Relaxed structures from a DFT study of an O vacancy near the interface of GeO2 on Ge(110)

They can include metastable forms and reference structures, such as a clean host or a free molecule. Learned potentials proposed many of the starting structures, and made any amorphous part.

A periodic cell (Ge127H4O70, charge +2), relaxed in r2SCAN:
201
Lattice="11.3532 0 0 0 12.0419 0 -0.2367 0.3268 27.2834" pbc="T T T"
Ge 2.769 2.104 0.677
Ge 8.454 6.126 0.696
Ge 2.614 6.163 0.719
Ge 1.321 0.139 0.822
Ge 2.641 10.077 0.762
Ge 8.392 10.125 0.762
Ge 7.073 0.137 0.885
Ge 8.654 1.957 0.917
Ge 7.233 3.987 0.858
Ge 1.308 4.077 0.863
Ge 1.171 8.136 0.994
Ge 7.037 8.124 1.001
Ge 4.245 2.131 2.691
Ge 4.223 6.116 2.688
Ge 5.58 0.062 2.807
Ge 5.715 4.099 2.81
Ge 9.856 6.12 2.796
Ge 4.151 10.105 2.779
Ge 9.805 10.149 2.807
Ge -0.009 0.041 2.884
Ge 9.993 2.099 2.925
Ge -0.012 4.129 2.924
Ge 5.633 8.113 2.977
Ge 11.228 8.136 3.017
Ge 2.824 2.098 4.743
Ge 7.009 0.101 4.811
Ge 8.47 2.086 4.837
Ge 2.845 6.106 4.773
Ge 8.47 6.099 4.845
Ge 2.814 10.096 4.84
Ge 1.409 0.083 4.869
Ge 1.41 4.132 4.894
Ge 7.039 4.115 4.866
Ge 1.379 8.114 4.923
Ge 8.453 10.135 4.854
Ge 7.041 8.127 4.965
Ge 5.633 0.089 6.835
Ge 4.199 2.113 6.804
Ge 9.898 2.109 6.838
Ge 4.22 6.13 6.832
Ge -0.022 0.083 6.87
Ge -0.023 4.104 6.889
Ge 5.639 4.099 6.867
Ge 9.882 6.121 6.878
Ge -0.039 8.106 6.912
Ge 4.218 10.129 6.856
Ge 9.887 10.138 6.853
Ge 5.652 8.108 6.978
Ge 7.066 0.107 8.819
Ge 2.792 2.094 8.833
Ge 8.5 2.097 8.839
Ge 1.375 4.134 8.911
Ge 7.062 4.118 8.868
Ge 2.811 6.117 8.85
Ge 8.5 6.106 8.926
Ge 1.363 8.123 8.909
Ge 2.798 10.107 8.861
Ge 8.492 10.117 8.888
Ge 1.369 12.139 8.893
Ge 7.062 8.125 8.995
Ge 4.218 2.108 10.833
Ge 9.919 2.138 10.833
Ge 5.631 4.111 10.848
Ge 4.23 10.114 10.849
Ge 5.636 12.111 10.797
Ge -0.021 4.13 10.942
Ge 4.214 6.13 10.875
Ge -0.006 8.116 10.945
Ge 9.9 10.116 10.899
Ge -0.035 12.123 10.92
Ge 9.867 6.143 10.996
Ge 5.671 8.109 11.043
Ge 8.421 2.132 12.746
Ge 7.155 12.112 12.693
Ge 2.805 2.073 12.839
Ge 6.964 4.148 12.888
Ge 2.799 6.101 12.876
Ge 1.462 8.165 12.916
Ge 2.936 10.148 12.902
Ge 8.542 10.087 12.943
Ge 1.424 12.1 12.896
Ge 1.368 4.088 12.974
Ge 8.432 6.119 13.042
Ge 6.999 8.162 13.174
Ge 5.888 0.252 14.715
Ge 9.797 1.994 14.712
Ge 4.273 2.074 14.795
Ge 5.493 4.178 14.883
Ge 0.004 8.094 14.886
Ge -0.029 12.122 14.877
Ge 11.206 3.958 14.953
Ge 9.96 6.087 15.015
Ge 4.102 6.222 14.954
Ge 9.961 10.094 14.95
Ge 4.343 10.399 14.96
Ge 5.47 8.231 15.284
O 2.97 10.83 16.009
O 7.05 0.356 16.103
O 6.773 4.067 16.108
O 2.853 6.101 16.218
H 9.048 10.035 16.176
O 3.354 1.727 16.27
O 0.814 0.446 16.424
O 0.755 3.639 16.441
O 0.886 8.204 16.424
Ge 8.457 1.314 16.619
O 9.111 6.371 16.551
Ge 2.53 0.283 16.803
O 6.082 8.041 16.948
H 6.325 11.364 17.21
Ge 2.037 7.224 17.289
O 5.595 10.755 17.448
O 9.434 0.23 17.622
Ge 6.9 3.752 17.828
O 8.025 2.432 17.895
Ge 0.082 3.218 18.033
O 3.1 8.381 18.032
Ge 9.182 5.786 18.206
Ge 6.085 9.273 18.233
O 10.296 4.494 18.446
O 2.826 0.275 18.507
O 1.237 6.277 18.504
O 5.419 3.202 18.558
O 7.576 5.167 18.576
Ge 10.553 1.024 18.743
O 7.718 9.267 18.857
O 1.464 3.458 19.088
O 9.506 7.1 19.32
O 0.179 11.719 19.296
O 3.72 5.218 19.378
Ge 1.976 5.056 19.535
O 5.065 9.17 19.644
Ge 3.364 8.836 19.711
Ge 1.84 11.722 19.828
Ge 4.734 3.935 19.995
Ge 8.271 8.107 20.05
O 9.827 1.754 20.157
O 2.307 10.105 20.259
O 6.895 7.115 20.457
O 3.153 7.585 20.892
O 3.643 3.018 20.978
O 6.1 4.372 20.98
O 1.972 0.737 21.2
O 1.454 5.367 21.169
O 7.558 0.606 21.304
O 8.785 8.943 21.501
Ge 8.99 1.545 21.645
Ge 6.648 5.877 21.64
O 4.703 0.467 21.655
Ge 3.358 1.552 21.864
Ge 1.953 6.856 21.916
O 0.535 7.852 22.132
O 8.538 3.127 22.169
O 6.274 10.341 22.256
Ge 6.257 12.095 22.32
O 5.321 6.483 22.615
O 8.049 5.693 22.683
Ge 7.725 9.507 22.794
O 10.066 0.939 22.876
O 0.02 10.491 22.97
O 2.884 1.878 23.515
Ge 8.591 4.23 23.493
O 2.65 6.42 23.465
Ge 0.236 8.866 23.511
O 8.557 10.732 23.693
Ge 10.126 11.472 23.71
O 6.427 0.748 23.926
O 7.231 8.245 23.878
Ge 5.739 7.359 24.049
O 10.188 4.506 24.158
O 4.567 3.896 24.354
O 10.13 8.344 24.377
O 4.431 8.423 24.559
O 1.548 8.69 24.689
Ge 3.066 3.087 24.759
O 7.455 3.784 24.756
O 1.763 4.265 24.851
Ge 2.023 7.003 24.972
H 4.002 12.279 24.963
O 0.2 2.151 25.143
Ge 0.064 3.909 25.244
Ge 5.927 4.476 25.271
O 6.071 6.212 25.319
Ge 5.471 12.197 25.281
O 10.519 11.626 25.401
O 0.427 6.341 25.48
O 5.991 10.533 25.623
Ge 10.43 7.436 25.841
Ge 4.739 9.372 26
Ge 10.859 1.043 26.314
O 3.241 2.297 26.324
O 3.073 6.733 26.347
O 9.055 6.53 26.397
O 3.351 10.291 26.538
O 5.929 1.011 26.735
O 9.325 1.816 26.742
H 9.051 10.442 26.814
O 5.693 4.066 26.95
O 11.09 4.207 26.961
O 10.902 8.518 27.139
O 5.344 8.327 27.249

A periodic cell (Ge127H4O70), relaxed in r2SCAN:
201
Lattice="11.3532 0 0 0 12.0419 0 -0.2367 0.3268 27.2834" pbc="T T T"
Ge 2.768 2.105 0.7
Ge 8.455 6.123 0.724
Ge 2.622 6.156 0.737
Ge 1.328 0.132 0.845
Ge 2.649 10.076 0.787
Ge 8.394 10.12 0.785
Ge 7.084 0.127 0.909
Ge 8.653 1.956 0.934
Ge 7.241 3.981 0.879
Ge 1.314 4.071 0.886
Ge 1.19 8.127 1.009
Ge 7.046 8.113 1.02
Ge 4.248 2.12 2.711
Ge 4.234 6.103 2.702
Ge 5.583 0.07 2.824
Ge 5.713 4.099 2.821
Ge 9.866 6.108 2.809
Ge 4.163 10.099 2.799
Ge 9.816 10.139 2.824
Ge -0.011 0.045 2.908
Ge 9.996 2.088 2.937
Ge -0.017 4.13 2.938
Ge 5.629 8.115 2.983
Ge 11.23 8.137 3.02
Ge 7.018 0.09 4.831
Ge 2.817 2.104 4.762
Ge 2.84 6.108 4.783
Ge 1.419 0.069 4.885
Ge 8.465 2.091 4.851
Ge 1.416 4.118 4.902
Ge 7.048 4.104 4.874
Ge 8.465 6.106 4.853
Ge 1.392 8.103 4.923
Ge 2.814 10.103 4.856
Ge 8.449 10.142 4.86
Ge 7.05 8.116 4.969
Ge 5.628 0.1 6.844
Ge 4.205 2.103 6.814
Ge 9.903 2.099 6.844
Ge 4.231 6.119 6.833
Ge -0.029 0.092 6.875
Ge -0.029 4.112 6.893
Ge 5.638 4.106 6.87
Ge 9.893 6.109 6.875
Ge -0.042 8.113 6.903
Ge 4.231 10.116 6.865
Ge 9.895 10.126 6.854
Ge 5.652 8.116 6.974
Ge 2.784 2.107 8.836
Ge 8.495 2.106 8.841
Ge 2.806 6.127 8.843
Ge 7.075 12.139 8.823
Ge 1.378 4.127 8.911
Ge 7.073 4.11 8.864
Ge 8.499 6.115 8.919
Ge 1.372 8.112 8.896
Ge 2.792 10.118 8.858
Ge 8.488 10.124 8.878
Ge 1.373 12.131 8.893
Ge 7.075 8.111 8.983
Ge 4.226 2.103 10.824
Ge 9.921 2.135 10.834
Ge 5.627 4.122 10.836
Ge 4.241 10.105 10.836
Ge 5.63 12.122 10.792
Ge -0.029 4.143 10.938
Ge 4.22 6.122 10.86
Ge -0.012 8.126 10.921
Ge 9.908 10.108 10.883
Ge -0.046 12.134 10.909
Ge 9.874 6.138 10.983
Ge 5.667 8.117 11.02
Ge 8.41 2.142 12.738
Ge 7.157 12.108 12.686
Ge 2.801 2.085 12.826
Ge 6.967 4.148 12.874
Ge 2.802 6.112 12.867
Ge 1.458 8.154 12.897
Ge 8.54 10.097 12.917
Ge 2.916 10.154 12.873
Ge 1.427 12.102 12.881
Ge 1.375 4.088 12.965
Ge 8.425 6.132 13.028
Ge 7 8.166 13.154
Ge 5.88 0.249 14.697
Ge 9.802 1.994 14.698
Ge 4.28 2.077 14.774
Ge 11.204 3.969 14.936
Ge 5.49 4.186 14.861
Ge 4.119 6.23 14.938
Ge -0.007 8.097 14.861
Ge 9.96 10.095 14.926
Ge 4.322 10.402 14.915
Ge -0.03 12.127 14.855
Ge 9.955 6.086 14.994
Ge 5.469 8.258 15.257
O 2.982 10.833 16.018
O 7.061 0.329 16.086
O 6.767 4.058 16.099
H 9.042 10.053 16.149
O 2.881 6.098 16.224
O 3.347 1.744 16.254
O 0.81 0.442 16.416
O 0.754 3.651 16.435
O 0.879 8.192 16.409
O 9.108 6.37 16.543
Ge 8.456 1.306 16.598
Ge 2.53 0.296 16.78
O 6.103 8.096 16.926
H 6.338 11.389 17.198
Ge 2.038 7.222 17.264
O 5.608 10.828 17.538
O 9.431 0.229 17.621
Ge 6.895 3.741 17.812
O 8.006 2.411 17.887
Ge 0.084 3.222 18.017
O 3.089 8.383 18.024
Ge 9.176 5.779 18.189
Ge 6.092 9.305 18.226
O 2.816 0.307 18.493
O 10.29 4.488 18.451
O 1.242 6.281 18.495
O 5.415 3.202 18.561
O 7.574 5.151 18.571
Ge 10.553 1.029 18.726
O 7.721 9.268 18.87
O 1.461 3.463 19.086
O 9.498 7.086 19.317
O 0.177 11.728 19.301
O 3.721 5.221 19.391
Ge 1.974 5.062 19.527
O 5.067 9.148 19.635
Ge 3.364 8.836 19.696
Ge 1.845 11.734 19.811
Ge 4.735 3.933 19.996
Ge 8.267 8.096 20.047
O 9.826 1.752 20.148
O 2.319 10.118 20.24
O 6.896 7.1 20.46
O 3.142 7.599 20.893
O 3.646 3.013 20.979
O 6.097 4.365 20.992
O 1.982 0.732 21.198
O 1.449 5.375 21.16
O 7.561 0.606 21.311
O 8.785 8.927 21.502
Ge 9 1.539 21.64
Ge 6.648 5.87 21.649
O 4.71 0.466 21.662
Ge 3.363 1.549 21.87
Ge 1.949 6.859 21.917
O 0.529 7.851 22.139
O 8.549 3.118 22.172
O 6.282 10.338 22.254
Ge 6.263 12.092 22.332
O 5.322 6.487 22.616
O 8.052 5.68 22.686
Ge 7.731 9.502 22.795
O 10.084 0.925 22.861
O 0.026 10.482 22.985
O 2.886 1.876 23.518
Ge 8.59 4.217 23.503
O 2.649 6.417 23.461
Ge 0.235 8.855 23.53
O 8.565 10.732 23.684
Ge 10.136 11.471 23.721
O 6.43 0.745 23.934
O 7.234 8.238 23.873
Ge 5.74 7.355 24.058
O 10.185 4.488 24.165
O 4.563 3.892 24.365
O 10.129 8.337 24.391
O 4.434 8.418 24.566
O 7.443 3.764 24.748
O 1.558 8.675 24.691
Ge 3.063 3.079 24.775
O 1.759 4.258 24.839
Ge 2.024 6.983 24.979
H 4.01 12.283 24.972
O 0.197 2.149 25.159
Ge 0.065 3.907 25.262
Ge 5.925 4.466 25.286
O 6.086 6.201 25.312
Ge 5.476 12.194 25.298
O 10.524 11.632 25.407
O 0.418 6.328 25.456
O 5.991 10.524 25.604
Ge 10.431 7.426 25.859
Ge 4.745 9.366 26.014
Ge 10.863 1.042 26.342
O 3.236 2.287 26.333
O 3.074 6.7 26.345
O 9.058 6.522 26.411
O 3.359 10.284 26.552
O 5.938 1.002 26.748
O 9.324 1.815 26.749
H 9.041 10.412 26.829
O 5.695 4.068 26.963
O 11.094 4.219 26.972
O 10.93 8.517 27.132
O 5.368 8.309 27.236

A periodic cell (Ge127H4O70), relaxed in HSE06:
201
Lattice="11.3532 0 0 0 12.0419 0 -0.2367 0.3268 27.2834" pbc="T T T"
Ge 2.763 2.103 0.709
Ge 2.621 6.156 0.748
Ge 1.324 0.129 0.847
Ge 8.467 6.13 0.75
Ge 2.655 10.077 0.803
Ge 8.395 10.118 0.809
Ge 7.087 0.125 0.93
Ge 7.253 3.986 0.889
Ge 1.313 4.071 0.894
Ge 8.653 1.957 0.963
Ge 1.196 8.13 1.028
Ge 7.047 8.11 1.042
Ge 4.245 2.12 2.718
Ge 4.23 6.102 2.711
Ge 5.582 0.071 2.84
Ge 5.71 4.101 2.822
Ge 9.87 6.109 2.829
Ge 4.163 10.102 2.813
Ge 9.816 10.139 2.842
Ge -0.01 0.043 2.915
Ge -0.017 4.13 2.948
Ge 9.999 2.087 2.96
Ge 5.623 8.114 2.998
Ge 11.23 8.139 3.036
Ge 7.017 0.091 4.843
Ge 2.816 2.104 4.767
Ge 2.839 6.107 4.79
Ge 1.419 0.069 4.891
Ge 8.461 2.092 4.864
Ge 1.416 4.118 4.911
Ge 7.043 4.103 4.877
Ge 8.46 6.105 4.862
Ge 1.394 8.102 4.935
Ge 2.812 10.104 4.865
Ge 8.445 10.141 4.872
Ge 7.047 8.115 4.979
Ge 4.203 2.103 6.817
Ge 4.229 6.118 6.838
Ge -0.033 0.092 6.877
Ge 5.625 0.1 6.851
Ge 9.901 2.098 6.851
Ge -0.032 4.111 6.898
Ge 5.634 4.105 6.873
Ge 9.891 6.108 6.879
Ge -0.045 8.112 6.909
Ge 4.23 10.116 6.87
Ge 9.894 10.125 6.861
Ge 5.648 8.115 6.981
Ge 2.78 2.105 8.835
Ge 8.491 2.105 8.844
Ge 2.804 6.125 8.845
Ge 7.073 12.137 8.825
Ge 1.376 4.126 8.913
Ge 7.07 4.109 8.865
Ge 8.496 6.113 8.919
Ge 1.37 8.109 8.898
Ge 2.787 10.117 8.857
Ge 8.483 10.122 8.88
Ge 1.371 12.13 8.893
Ge 7.072 8.109 8.986
Ge 4.224 2.1 10.819
Ge 9.919 2.134 10.831
Ge 5.623 4.12 10.835
Ge 4.237 10.102 10.831
Ge 5.625 12.118 10.789
Ge -0.033 4.141 10.937
Ge 4.217 6.119 10.861
Ge -0.016 8.123 10.919
Ge 9.905 10.105 10.881
Ge -0.052 12.133 10.903
Ge 9.87 6.135 10.979
Ge 5.663 8.114 11.019
Ge 8.406 2.14 12.732
Ge 7.157 12.104 12.677
Ge 2.796 2.079 12.815
Ge 6.963 4.145 12.872
Ge 2.794 6.109 12.864
Ge 1.452 8.15 12.892
Ge 8.54 10.094 12.914
Ge 2.907 10.152 12.863
Ge 1.421 12.099 12.87
Ge 1.371 4.082 12.961
Ge 8.42 6.128 13.018
Ge 6.999 8.165 13.145
Ge 5.88 0.247 14.687
Ge 9.797 1.983 14.691
Ge 4.274 2.071 14.761
Ge -0.03 12.12 14.846
Ge 11.2 3.958 14.93
Ge 5.477 4.183 14.852
Ge 4.116 6.233 14.93
Ge -0.012 8.086 14.855
Ge 9.961 10.089 14.922
Ge 4.316 10.404 14.894
Ge 9.949 6.075 14.979
Ge 5.468 8.262 15.232
O 2.996 10.836 16.01
O 7.06 0.317 16.067
O 6.723 4.056 16.109
O 3.345 1.729 16.233
O 2.903 6.117 16.231
H 9.048 10.052 16.15
O 0.818 0.429 16.394
O 0.735 3.641 16.431
O 0.87 8.159 16.396
O 9.104 6.337 16.526
Ge 8.449 1.289 16.588
Ge 2.531 0.29 16.769
O 6.1 8.123 16.895
H 6.337 11.391 17.188
Ge 2.032 7.216 17.265
O 5.617 10.838 17.549
O 9.438 0.228 17.605
Ge 6.88 3.726 17.809
O 7.983 2.395 17.86
Ge 0.08 3.219 18.015
O 3.05 8.387 18.036
Ge 9.169 5.763 18.172
Ge 6.092 9.307 18.209
O 10.276 4.471 18.429
O 2.807 0.303 18.478
O 1.249 6.262 18.485
O 5.417 3.199 18.584
O 7.576 5.13 18.552
Ge 10.554 1.02 18.713
O 7.718 9.253 18.845
O 1.442 3.469 19.093
O 9.492 7.079 19.282
O 0.19 11.737 19.292
O 3.709 5.201 19.41
Ge 1.966 5.058 19.535
O 5.065 9.12 19.606
Ge 3.362 8.835 19.695
Ge 1.852 11.739 19.804
Ge 4.733 3.926 20.012
Ge 8.272 8.09 20.019
O 9.809 1.724 20.127
O 2.344 10.135 20.233
O 6.919 7.083 20.439
O 3.123 7.609 20.894
O 3.659 3.002 20.998
O 6.087 4.378 21
O 1.994 0.733 21.189
O 1.438 5.392 21.158
O 7.544 0.656 21.337
O 8.777 8.926 21.468
Ge 9.008 1.549 21.63
Ge 6.653 5.879 21.641
O 4.707 0.469 21.695
Ge 3.36 1.545 21.884
Ge 1.943 6.866 21.923
O 8.62 3.141 22.155
O 0.538 7.867 22.16
O 6.303 10.354 22.23
Ge 6.263 12.099 22.342
O 5.342 6.515 22.605
O 8.054 5.681 22.672
O 10.09 0.912 22.833
Ge 7.741 9.506 22.763
O 0.052 10.493 23.027
O 2.898 1.878 23.531
Ge 8.604 4.229 23.486
O 2.634 6.423 23.466
Ge 0.251 8.864 23.551
O 8.586 10.726 23.644
Ge 10.141 11.479 23.717
O 7.24 8.253 23.843
O 6.423 0.715 23.954
Ge 5.76 7.364 24.052
O 10.179 4.495 24.187
O 4.557 3.902 24.391
O 10.154 8.345 24.413
O 4.461 8.414 24.584
O 7.433 3.758 24.695
O 1.573 8.67 24.699
Ge 3.064 3.081 24.783
O 1.751 4.243 24.831
Ge 2.025 6.981 24.989
H 4.011 12.276 25.008
O 0.179 2.148 25.168
Ge 0.064 3.9 25.263
Ge 5.941 4.466 25.275
O 6.111 6.195 25.284
Ge 5.481 12.181 25.323
O 10.475 11.654 25.408
O 0.424 6.342 25.47
O 5.988 10.518 25.636
Ge 10.447 7.438 25.879
Ge 4.752 9.354 26.035
Ge 10.851 1.043 26.349
O 3.225 2.305 26.345
O 3.061 6.695 26.358
O 9.078 6.55 26.452
O 3.368 10.26 26.578
O 5.946 0.984 26.769
O 9.338 1.826 26.793
H 9.047 10.41 26.856
O 5.74 4.076 26.95
O 11.115 4.222 26.968
O 10.959 8.528 27.139
O 5.384 8.303 27.25
